scalar-relativistic LDA run on an isolated pair of neutral Cl and La atoms, lowest electronic state found, head-on collision, by centre-of-mass energy (remark: not checked against measurements) finished: r_min(E = 1 eV) = 1.795 Å, r_min(E = 3 eV) = 1.740 Å, r_min(E = 10 eV) = 1.607 Å, r_min(E = 30 eV) = 1.404 Å, r_min(E = 100 eV) = 1.124 Å, r_min(E = 300 eV) = 0.845 Å
scalar-relativistic MP2 run on single gas-phase pair of neutral Fe and I atoms, lowest-energy state found, zero impact parameter, as a function of c.m. collision energy (remark: not checked against measurements) finished: r_min(E = 1 eV) = 1.904 Å, r_min(E = 3 eV) = 1.787 Å, r_min(E = 10 eV) = 1.612 Å, r_min(E = 30 eV) = 1.390 Å, r_min(E = 300 eV) = 0.869 Å, r_min(E = 1000 eV) = 0.622 Å
scalar-relativistic CCSD(T) run on single gas-phase pair of neutral H and P atoms, lowest-energy state found, zero impact parameter, as a function of c.m. collision energy (remark: not checked against measurements) finished: r_min(E = 1000 eV) = 0.1138 Å, r_min(E = 3000 eV) = 0.0518 Å
scalar-relativistic ωB97M-V run on an isolated pair of neutral Ba and Bi atoms, lowest electronic state found, head-on collision, by centre-of-mass energy (remark: not checked against measurements) finished: r_min(E = 300 eV) = 1.071 Å, r_min(E = 1000 eV) = 0.798 Å, r_min(E = 3000 eV) = 0.584 Å
scalar-relativistic MP2 run on single gas-phase pair of neutral Mo and Os atoms, lowest-energy state found, zero impact parameter, as a function of c.m. collision energy (remark: not checked against measurements; lacks spin-orbit coupling, which matters here; less sure, as one determinant describes the pair poorly) finished: r_min(E = 100 eV) = 1.152 Å
scalar-relativistic Hartree-Fock run on single gas-phase pair of neutral Zr and Re atoms, lowest-energy state found, zero impact parameter, as a function of c.m. collision energy (remark: not checked against measurements) finished: r_min(E = 300 eV) = 0.943 Å, r_min(E = 1000 eV) = 0.707 Å, r_min(E = 3000 eV) = 0.520 Å
scalar-relativistic PBE0 run on single gas-phase pair of neutral In and Ta atoms, lowest-energy state found, zero impact parameter, as a function of c.m. collision energy (remark: not checked against measurements; lacks spin-orbit coupling, which matters here) finished: r_min(E = 1 eV) = 2.156 Å, r_min(E = 3 eV) = 2.030 Å, r_min(E = 10 eV) = 1.792 Å, r_min(E = 30 eV) = 1.527 Å, r_min(E = 100 eV) = 1.230 Å
scalar-relativistic LDA run on single gas-phase pair of neutral Co and As atoms, lowest-energy state found, zero impact parameter, as a function of c.m. collision energy (remark: not checked against measurements) finished: r_min(E = 1 eV) = 1.566 Å, r_min(E = 3 eV) = 1.511 Å, r_min(E = 10 eV) = 1.386 Å, r_min(E = 30 eV) = 1.213 Å, r_min(E = 100 eV) = 0.988 Å, r_min(E = 300 eV) = 0.779 Å
scalar-relativistic ωB97M-V run on single gas-phase pair of neutral F and K atoms, lowest-energy state found, zero impact parameter, as a function of c.m. collision energy (remark: not checked against measurements) finished: r_min(E = 1000 eV) = 0.366 Å, r_min(E = 3000 eV) = 0.2243 Å
scalar-relativistic Hartree-Fock run on single gas-phase pair of neutral Rh and Pt atoms, lowest-energy state found, zero impact parameter, as a function of c.m. collision energy (remark: not checked against measurements) finished: r_min(E = 300 eV) = 0.968 Å, r_min(E = 1000 eV) = 0.737 Å, r_min(E = 3000 eV) = 0.542 Å
scalar-relativistic r2SCAN run on an isolated pair of neutral V and Au atoms, lowest electronic state found, head-on collision, by centre-of-mass energy (remark: not checked against measurements; r2SCAN's free V atom has a configuration that isn't the lowest in CCSD(T)) finished: r_min(E = 1 eV) = 1.839 Å, r_min(E = 3 eV) = 1.750 Å, r_min(E = 10 eV) = 1.575 Å, r_min(E = 30 eV) = 1.355 Å, r_min(E = 100 eV) = 1.093 Å
scalar-relativistic LDA run on an isolated pair of neutral Te and Lu atoms, lowest electronic state found, head-on collision, by centre-of-mass energy (remark: not checked against measurements) finished: r_min(E = 1 eV) = 1.968 Å, r_min(E = 3 eV) = 1.905 Å, r_min(E = 10 eV) = 1.754 Å, r_min(E = 30 eV) = 1.533 Å, r_min(E = 100 eV) = 1.243 Å, r_min(E = 300 eV) = 0.983 Å